Cs2ZnSn intermetallic (space group Cmcm)
functional: evGW0
calculated band gap: 1.33 eV

copper selenide (Cu2Se) (space group Pca2_1)
functional: HSE06
calculated band gap: 0.86 eV
observed: Cu2Se (cubic, Fm-3m): band gap = 1.4 eV (indirect)

RuC2O2F2 (space group Cmce)
functional: HSE06
calculated band gap: 3.20 eV

SbTeI (space group Pnma)
functional: HSE06
calculated band gap: 1.46 eV
observed: SbTeI (phase not stated): optical gap = 1.28 eV (in the basal plane, E perpendicular to c)

InGa5N6 (space group R3)
functional: HSE06
calculated band gap: 2.61 eV

cesium dysprosium bismuth sulfide (Cs4Dy3BiS8) (space group R-3m)
functional: HSE06
remark: 4f levels left out
calculated band gap: 2.94 eV

ordered Ge0.25Si0.75 (space group R3m)
functional: HSE06
calculated band gap: 1.06 eV

Mg3CdSe4 (space group P-43m)
functional: HSE06
calculated band gap: 3.03 eV

AlBO3 (space group Cc)
functional: DD-RSH-CAM
calculated band gap: 10.14 eV

Na4TeBr2 (space group Cmmm)
functional: r²SCAN
calculated band gap: 1.54 eV

Al2Si7C7N2 (space group P3m1)
functional: DD-r²SCANH
calculated band gap: 1.54 eV

YSiHBrF3 (space group P2/m)
functional: r²SCAN
calculated band gap: 2.55 eV

AcAuSn intermetallic (space group F-43m)
functional: r²SCAN
calculated band gap: 0.00 eV

Sr2NbO4 (space group I4/mmm)
functional: GGA-PBEsol
calculated band gap: 0.00 eV

Rb2GeSbS4I (space group P2_1)
functional: HSE06
calculated band gap: 2.72 eV

barium ruthenium oxide (Ba7Ru2O12) (space group P2_1)
functional: HSE06
calculated band gap: 2.76 eV

iridium tantalum oxide (IrTa3O9) (space group P6_322)
functional: QSGW
calculated band gap: 4.37 eV

beta-Y2Si2O7
functional: HSE06
calculated band gap: 6.60 eV

La2Sn2O7 (space group Fd-3m)
functional: HSE06
calculated band gap: 4.48 eV
observed: band gap = 4.3 eV (pyrochlore)

cesium mercury aluminum telluride (CsHgAlTe3) (space group P2_1/c)
functional: HSE06
calculated band gap: 2.68 eV

magnesium beryllium sulfide (MgBe3S4) (space group I-42m)
functional: HSE06
calculated band gap: 4.08 eV

Si4B30As4P (space group P-1)
functional: HSE06
calculated band gap: 3.36 eV

Re2GaGe2Si (space group P4mm)
functional: r²SCAN
calculated band gap: 0.00 eV

Zn2SnS2Cl4 (space group P-4m2)
functional: r²SCAN+rVV10
calculated band gap: 1.97 eV